CCSD(T)//PBE0-D3(BJ) predicts that the gas-phase reaction [AlCl2(OiPr)]2 → 2 AlCl2(OiPr) (remark: not checked against measurements) has a 298 K dissociation enthalpy of 308.2 kJ mol⁻¹. r2SCAN+rVV10 predicts that (Mg, Ta) co-doped layered hexagonal AlN with 16.7% Mg and 8.33% Ta on the cation sites, layers held flat (epitaxially strained to the (0001) plane of the wurtzite phase at +1% biaxial strain, single Al36Mg8Ta4N48 SQS) has a volume per cation of 19.56 Å³, a ratio of the c to the a lattice parameter of 1.364 and an average biaxial film stress σ_f (compressive negative) of -23.9 GPa. LAK on r2SCAN geometries gives an In atom (bonded to 5 O; 3.42 Å from the defect) at an O vacancy (charge +2; the missing O was bonded to 3 In; nearest metals In at 1.7 Å, In at 2.3 Å, In at 2.4 Å, In at 3.1 Å and In at 3.3 Å) in amorphous indium gallium zinc oxide with an atomic ratio of In:Ga:Zn = 10:1:1 (remark: such values missed their lab check, which had only other elements; a learned potential made the glass; includes a lasting rearrangement of the glass) a nuclear quadrupole interaction constant C_Q(¹¹⁵In) of 131 MHz. r2SCAN+rVV10 predicts that a shorted capacitor of tetragonal (P4mm) KNbO3 (001) between VN(001) electrodes (17 cation planes thick, ending in NbO2, rock-salt VN strained to fit the film, abrupt single-domain model, planes counted from the interface that the polarization points away from) (remark: not checked against measurements) has a g(E_F) for cation layer 7 of 0.17 per eV per cation, a g(E_F) for cation layer 8 of 0.0026 per eV per cation, a g(E_F) for cation layer 9 of 0.18 per eV per cation, a g(E_F) for cation layer 10 of 0.0031 per eV per cation, a g(E_F) for cation layer 11 of 0.24 per eV per cation and a g(E_F) for cation layer 12 of 0.0040 per eV per cation. B2GP-PLYP-D3(BJ)//ωB97X-D3(BJ) predicts that the gas-phase dissociative ionization e⁻ + AsH(iPr) → As(iPr)⁺ + H + 2 e⁻ (remark: not checked against measurements) has a thermochemical onset at 0 K of 10.76 eV. ωB97M-V//ωB97X-D3(BJ) predicts that the gas-phase dissociation MoCp(CO) → Mo(CO) + Cp (remark: not checked against measurements; a ground state's spin is unsure) has a BDE at 0 K of 4.14 eV. rev-vdW-DF2 predicts that a single B_Si defect 1.9 Å beneath the Si-terminated NbSi2(10-12) surface has a Δz of B from the topmost clean-surface atoms (positive outward) of -1.96 Å, a B displacement from the ideal lattice site of 0.08 Å, a shortest B–Si distance of 2.21 Å, a shortest B–Nb distance of 2.47 Å, a Bader charge on B of -0.89 e and a Δr_max (host atoms) of 0.40 Å. rev-vdW-DF2 predicts that the elementary step Ta(NH2)Br* → Ta(NH2)* + Br* on the N-terminated (10-11) surface of ε-phase TaN has a Ta-Br bond length in the transition state (breaking bond) of 3.09 Å, a modulus of the imaginary harmonic frequency of the transition structure on a rigid slab of 30 cm⁻¹, a Q_ads^TS (Bader, net) of 0.34 e and a ΔZPE‡ (forward) of -0.06 eV. hybrid DFT (HSE06) predicts that wurtzite GaN with Gd on 25% of the cation sites (stress-free, one quasi-random Ga36Gd12N48 cell, single domain) (remark: the same calculation in r2SCAN+rVV10 missed its lab check) has a piezoelectric coefficient d33 of 9.2 pm/V, a piezoelectric coefficient d31 of -4.2 pm/V, a piezoelectric coefficient d15 of -4.7 pm/V and a d33,f piezo coefficient of a clamped thin film (c-axis direction) of 5.50 pm/V. a collision-limit estimate on CCSD(T)//PBE0-D3(BJ) gives the gas-phase reaction [SnF4]2 → 2 SnF4 (remark: not checked against measurements) a common logarithm of an upper bound on the high-pressure-limit rate constant in s⁻¹ at 200 °C of 9.7, a common logarithm of an upper bound on the high-pressure-limit rate constant in s⁻¹ at 300 °C of 11.1 and a common logarithm of an upper bound on the high-pressure-limit rate constant in s⁻¹ at 400 °C of 12.1. ωB97X-D3(BJ) gives gaseous PbF3⁺ (singlet, cation of: lead trifluoride) a harmonic vibrational wavenumber (mode 1 of 6, in increasing order) of 82 cm⁻¹, a harmonic vibrational wavenumber (mode 2 of 6, in increasing order) of 87 cm⁻¹, a harmonic vibrational wavenumber (mode 3 of 6, in increasing order) of 131 cm⁻¹, a harmonic vibrational wavenumber (mode 4 of 6, in increasing order) of 641 cm⁻¹, a harmonic vibrational wavenumber (mode 5 of 6, in increasing order) of 669 cm⁻¹ and a harmonic vibrational wavenumber (mode 6 of 6, in increasing order) of 670 cm⁻¹. transition-state theory on HSE06-D3(BJ)//r2SCAN+rVV10 gives the reaction O-H* + MoCl5 → O-MoCl4* + HCl at a full inhibitor layer of bis(dimethylamino)dimethylsilane (bound by SiMe2(NMe2)2 + H* → SiC4H12N* + C2H7N; 1.4 per nm²), less one molecule per cell, on Cu2O(100) with 5.6×10¹⁴ cm⁻² bridging OH (copper native oxide model) (10 Pa gas pressure, 1.43 nm² cell) (remark: not checked against measurements; its electronic state is in doubt; with estimated vibrations) an Arrhenius activation energy of the surface reaction starting from the adsorbed state at 400 °C of 0.59 eV, a base-10 logarithm of the unimolecular rate constant from the adsorbed state in s⁻¹ at 400 °C of 8.8, a log10(k_−1/s⁻¹) for the reverse step at 400 °C of 9.7 and a log10 of the reaction probability per impingement at T = 400 °C of 0.0. PBE0-D3(BJ) on r2SCAN+rVV10 geometries predicts that the reaction Ge-O + H2 → Ge-H + H-O of one molecule with one Ge-O bond in GeO2 in non-crystalline form (single 1.77 Å bond picked for low TS energy, attacked Ge 4-fold coordinated by O, leaving O 2-fold coordinated by Ge, bond angle at that O 116°) (remark: a learned potential made the glass) has a theoretical HOMO–LUMO gap at Γ of the initial molecule-free cell of 5.89 eV and a theoretical Γ-point band gap of the supercell in the pre-reaction complex of 5.92 eV. transition-state theory on r2SCAN+rVV10 (no better than guessing on published processes) predicts that the initial uptake of bis(ethylcyclopentadienyl)ruthenium after the inhibitor bis(dimethylamino)dimethylsilane (100 Pa; a layer with a one-molecule gap in each cell wherever it stays) on clean (0001) face of ruthenium versus the (0001) face of β-Si3N4 carrying 6.0 OH and 6.0 NH groups per square nanometer (10 Pa precursor partial pressure) (remark: this method missed its lab check on sticking probabilities; first steps on ideal surfaces, not a film's selectivity; the slab has a lower form; this approach missed its lab check on selectivity; uptake on Ru(0001) may be too high; uptake on hydroxylated Si3N4 is rough) has a lg of the uptake rate on Ru(0001) relative to that on hydroxylated Si3N4, at 150 °C of 21.3, a lg of the uptake rate on Ru(0001) relative to that on hydroxylated Si3N4, at 250 °C of 17.0 and a lg of the uptake rate on Ru(0001) relative to that on hydroxylated Si3N4, at 350 °C of 14.1. rev-vdW-DF2 predicts that the CH(ads) layer on ZrSi2(021) (Si-term., c < a < b) (in-plane cell area 0.92 nm²) (remark: the surface itself rearranges) has a Φ at 8.7 adsorbates per nm² of 3.99 eV, a Bader net charge per adsorbed species (mean) at 8.7/nm² of -1.74 e, a Φ at 10.9 adsorbates per nm² of 3.92 eV and a Bader net charge per adsorbed species (mean) at 10.9/nm² of -1.77 e. HSE06-D3(BJ)//r2SCAN+rVV10 gives the reaction O-H* + O-SiH(NMe2)2* → (O)2SiH(NMe2)* + HNMe2 (later ligand exchange; following O-H* + SiH(NMe2)3 → O-SiH(NMe2)2* + HNMe2; the grafted Si is bonded to one O of the surface) on amorphous InGaZnO4 with 6.9 OH per nm² (1.16 nm² cell) (remark: not checked against measurements; one patch of a glass that a learned potential made) a reaction energy including product desorption, at the best site found of 0.19 eV. DFT (r2SCAN) predicts that orthorhombic NiSi (nickel monosilicide) [Pmmn] (a < b setting) (remark: not checked against measurements) has a Sharvin conductance per unit area through the (111) plane of 0.543 ×10¹⁵ S/m² and a direction-averaged specific Sharvin conductance of 0.555 ×10¹⁵ S/m². DFT (PBEsol) gives a 6-atom platinum nucleus on the clean monoclinic HfO2(-111) surface (best structure from the search, no reaction with the substrate) (remark: the same calculation in r2SCAN+rVV10 missed its lab check; rests on an intact structure that is metastable against reacting with the surface) an energy released per atom when isolated adatoms aggregate into the cluster (positive if exothermic) of 1.35 eV, a dissociation energy for loss of one atom as an isolated adatom of 1.42 eV, an energy per atom relative to the bulk metal of 1.67 eV, an E_4 + E_2 − E_N (adsorbed clusters, N the total number of atoms) of 1.72 eV and an E_3 + E_3 − E_N (adsorbed clusters, N the total number of atoms) of 1.50 eV. ωB97M-V/C-PCM//B3LYP-D4 predicts that HF2⁻ attack on a Si(GeH3)2(OH)-GeH3 cluster representing SiGe with Si–Ge bond rupture in aqueous medium (3 additional explicit water molecules, 1 M etchant, associative mechanism) (remark: this method missed its lab check) has a Gibbs energy change ΔG for forming the prereaction complex from the separated reactants at 25 °C of 23.5 kJ mol⁻¹, a G_rel of the 1st TS (Si–F formation with 2-fold H transfer, 25 °C, separated reactants as reference) of 50.2 kJ mol⁻¹, a Gibbs free energy of the first intermediate (adduct) relative to the separated reactants at 25 °C of 33.1 kJ mol⁻¹, a Gibbs free energy change ΔG on going from the separated reactants to the second TS (Si–Ge scission) at 25 °C of 52.0 kJ mol⁻¹, a free energy of the third intermediate, with the bond cleaved and a new group attached to the centre, with respect to the isolated reactants at 25 °C of 62.9 kJ mol⁻¹ and a Gibbs free energy change at 25 °C from the separated reactants to transition state 4 (H-transfer step) of 63.6 kJ mol⁻¹. PBEsol ΔSCF on r2SCAN geometries predicts that a B-for-Mg substitution (B_Mg) in cubic MgO (magnesium oxide) [Fm-3m] (charge -1, atom: O with 1 B at 1.36 Å and 5 Mg at 2.20 to 2.23 Å, 1.4 Å from the defect) (remark: such values missed their lab check) has a change in oxygen 1s binding energy from its perfect-crystal value of 1.71 eV. ωB97M-V//r2SCAN+rVV10 with a CCSD(T) cluster correction gives the reaction N-Si(SiCl3)Cl2* + H → N-Si(SiCl3)Cl* + HCl (ligand's removal by a hydrogen atom; following N-H* + Si2Cl6 → N-Si(SiCl3)Cl2* + HCl; the grafted Si is bonded to one NH of the surface; SiCl3 = trichlorosilyl) on β-Si3N4(0001) substrate with reactive-site densities of 6.0 NH2/nm² and 6.0 NH/nm² (A = 1.50 nm² per surface cell) (remark: not checked against measurements) an activation barrier from the adsorbed state of 0.77 eV, a TS energy vs. separated reactants of 0.80 eV, a reverse reaction barrier relative to the adsorbed product state of 0.78 eV and an energetic span of the reaction path, desorption included (largest rise from any state to a later one) of 0.80 eV. RPBE + Boltzmann transport with electron-phonon scattering gives L10 TiGa [P4/mmm] (remark: the same calculation in r2SCAN missed its lab check on Hall coefficients for a constant mean free path) an ordinary Hall effect (OHE) coefficient in a weak a-axis magnetic field at 295 K (negative for electrons) of -0.790 ×10⁻¹⁰ m³/C, an ordinary weak-field Hall coefficient at 295 K with the field along the c axis (negative for electron-like carriers) of -0.627 ×10⁻¹⁰ m³/C, an orientationally averaged weak-field ordinary Hall coefficient at 295 K of -0.736 ×10⁻¹⁰ m³/C and a Hall mobility μ_H limited by electron-phonon scattering (T = 295 K, from orientationally averaged quantities) of 4.3 cm²/(V s). r2SCAN+rVV10 gives SiMe3(NHSiMe3) adsorbed on hydroxylated rutile SnO2(110), with 4.7 terminal OH and 4.7 bridging OH per nm² (coverage 0.78 per nm², intact) a slab deformation energy of 0.11 eV, an adsorbate distortion energy of 0.05 eV, an adsorbate-slab interaction energy, excluding deformation energies of -0.96 eV and a nonlocal dispersion component of E_ads of -0.52 eV. DFT (LDA) gives wurtzite AlN co-doped with Li (2.08% of cation sites) and Hf (4.17% of cation sites) (fully relaxed, single Al45Hf2LiN48 SQS, single domain) (remark: not checked against measurements) an elastic constant C11 of 371 GPa, an elastic constant C12 of 142 GPa, an elastic constant C13 of 118 GPa, an elastic constant C33 of 325 GPa and an elastic constant C44 of 110 GPa.